Computed values

Within PET-OMAD-S (machine-learned potential), C54 titanium disilicide in Fddd, No. 70 (12 GPa) (remark: without LO-TO splitting) is found to have a maximum zone-center phonon frequency (no LO-TO splitting) of 480 cm⁻¹.
Within DFT (r2SCAN), AlB2-type tantalum diboride (biaxial ε∥ = -3%, (11-20) plane) (remark: without LO-TO splitting) is found to have a maximum zone-center phonon frequency (no LO-TO splitting) of 906 cm⁻¹.
InPd in P-6m2, No. 187 (constrained to the LiPd lattice) was studied in DFT (PBEsol) (remark: without LO-TO splitting), where its maximum zone-center phonon frequency (no LO-TO splitting) equals 318 cm⁻¹.
Ti3AlGe in Pm-3m, No. 221 was studied in PET-MAD-S 1.6 (machine-learned potential) (remark: without LO-TO splitting), where its maximum zone-center phonon frequency (no LO-TO splitting) equals 492 cm⁻¹.